First-principles data

C2 P1 Ta3 (space group #155) was studied in PET-OMAD-S (machine-learned potential), where its formation energy per atom equals -0.3 eV atom⁻¹.
As substituting for O (site 1 of 2) in GeHfO4 (space group P63mc) (1 in 24) was studied in DFT (PBEsol), where its theoretical widest DOS gap near the Fermi level E$_{F}$ equals 2.050 eV and its theoretical gap between the highest occupied and lowest unoccupied levels equals 1.161 eV.